Calculated properties

crystal; space group; method; remark; energy relative to the composition-weighted average of Ti3Nb2Pd and Ti3Nb2Co in their P4/mmm forms [meV atom⁻¹]
PdCoNb4Ti6; I4/mmm; optB86b-vdW; doubtful: it includes the strain energy of another functional's geometry; 17.34